Q: What does DFT-LDA give for W2MoCo3 (Pmm2)?
A: The electronic density of states near the Fermi level (within about 0.2 eV) is 1.161 states/eV per atom.

Q: What does HSE give for the (100) Cs2CuAuCl2Br4 surface (I4/mmm) (11.2 Å slab)?
A: The theoretical minimum direct band gap is 1.493 eV.

Q: What does r2SCAN+SOC give for the (010) surface of AuAl (Pnma) (3.5 Å film) (remark: doubtful)?
A: The electronic density of states near the Fermi level (within about 0.2 eV) is 0.381 states/eV per atom.

Task: estimate the CAM-B3LYP+SOC result for Sn_Zn in stannite CZGS (site fraction 1/4).
Answer: theoretical width of the largest electronic gap close to EF 3.623 eV and theoretical energy gap between occupied and unoccupied states 3.623 eV
As measured, undoped Cu2ZnGeS4 (stannite, I-42m) has a band gap of 2.25 eV (300 K, direct).

Q: What does GGA-PBEsol give for the (001) surface plane of samarium oxide fluoride (SmOF) (Pnma) (10.2 Å slab)?
A: The magnetization M is 1.67 μ_B/atom.

Task: estimate the HISS result for the (100) surface of Ga2Al3Sb5 (I-4m2) (4.3 Å film).
Answer: theoretical minimum direct band gap 2.078 eV

Task: estimate the r²SCAN result for the Ir-Co compound IrCo (R-3m).
Answer: magnetization M 1.03 μ_B/atom

Q: What does HSE give for Sr2FeNiO6 (Fm-3m)?
A: The electronic density of states near the Fermi level (within about 0.4 eV) is 0.136 states/eV per atom and the maximum atom-resolved spin moment is 3.321 Bohr magnetons.

Task: estimate the SevenNet-0 (machine-learned potential) result for Si substituting for C in Ti3ZnCN (P-3m1) (1 in 8).
Answer: ΔE_sub 3.12 eV

Q: What does mBEEF give for the (100) surface plane of Pt-Pd-Zn compound Pt2Pd3Zn2 (C2/m) (13.1 Å slab)?
A: The electronic density of states near the Fermi level (within about 0.2 eV) is 0.769 states/eV per atom.

Task: estimate the GGA-PBEsol result for GaLuO3 (Cmcm).
Answer: volume per atom 10.4 Å³/atom

Task: estimate the r2SCAN+D3(BJ) result for RbBrF2 (R-3m).
Answer: reciprocal of the direction-averaged inverse hole effective mass 2.765 m_0

Task: estimate the DFT-LDA result for the (101) surface plane of Zr-Ni-Zn compound Zr5NiZn4 (P4/mmm) (9.6 Å slab).
Answer: E_vac − EF 4.11 eV

Task: estimate the HSE result for the (100) BaAg2SnS2Se2 surface (C2) (8.2 Å slab).
Answer: ionisation energy 5.79 eV

Task: estimate the WC result for Li2SiTeSe2 (Cmc21) (remark: doubtful: it includes the strain energy of another functional's geometry).
Answer: ΔEf -0.74 eV/atom

Task: estimate the HSEsol result for a (100) film of CsAgBr2 (about 10 Å thick, with Au for the outermost Ag).
Answer: electron affinity χ 2.95 eV

Task: estimate the r2SCAN+D4+SOC result for an isolated sheet of MgBrAt (C2/m) (2L).
Answer: electron affinity χ 2.51 eV

Task: estimate the PET-OMat-S (machine-learned potential) result for the V-W-Sn compound VWSn (I4/mmm) (remark: without LO-TO splitting).
Answer: highest phonon wavenumber at q = 0 (without LO–TO splitting) 269 cm⁻¹

Task: estimate the HSE result for the (100) surface of Ni4ZnAl (C2/m) (7.6 Å film) (remark: doubtful: it includes the strain energy of another functional's geometry).
Answer: surface formation energy 2.05 J/m2

Task: estimate the r²SCAN result for the (10-10) hexagonal chromium heminitride surface (8.2 Å slab).
Answer: surface formation energy 2.57 J/m2

Task: estimate the N12 result for W2B2C (Imm2).
Answer: ΔEf 0.14 eV/atom

Q: What does GGA-PBEsol give for a (010) slab of Mg2ZnSi (magnesium zinc silicide) (thickness t ≈ 8 Å (ordered-cell indices), Ca substitution at the outermost Mg sites)?
A: The E_vac − EF is 3.11 eV.

Task: estimate the WC result for the (10-10) Sc3Ru3Ge2Si surface (P-62m) (6.0 Å slab).
Answer: electronic density of states near the Fermi level (within about 0.2 eV) 0.788 states/eV per atom

Task: estimate the DFT-LDA result for the (100) surface plane of niobium diarsenide (NbAs2) (C2/m) (8.1 Å slab).
Answer: E_vac − EF 4.89 eV

Q: What does r²SCAN give for the (100) surface plane of La-Ag-Al compound LaAg3Al (I4mm) (4.3 Å slab) (remark: doubtful)?
A: The electronic density of states near the Fermi level (within about 0.2 eV) is 0.776 states/eV per atom.

Task: estimate the r²SCAN result for the (110) surface plane of Sr-La-In compound SrLa5In4 (P4/mmm) (11.0 Å slab).
Answer: electronic density of states near the Fermi level (within about 0.2 eV) 1.059 states/eV per atom

Q: What does r²SCAN give for the Ru-Co-Al compound RuCo2Al (Fm-3m)?
A: The theoretical VBM–CBM gap is 0.00 eV.

Task: estimate the HSE result for HfPdSi (P21/m).
Answer: electronic density of states near the Fermi level (within about 0.4 eV) 0.203 states/eV per atom

Task: estimate the r2SCAN+rVV10 result for an isolated sheet of NiSeS (R-3m) (1L).
Answer: ΔEf -0.31 eV/atom

Q: What does r²SCAN give for Mn10FeNiCo8 (I4/mmm) (remark: doubtful)?
A: The magnetization M is 2.02 μ_B/atom.

Task: estimate the HISS result for the Pt-Rh-Al compound PtRh5Al6 (Cmmm).
Answer: electronic density of states near the Fermi level (within about 0.4 eV) 0.206 states/eV per atom

Q: What does GGA-PBEsol give for the (100) surface plane of LiAgMoO4 (lithium silver molybdenum oxide) (I-4) (5.0 Å slab)?
A: The electron affinity χ is 3.88 eV.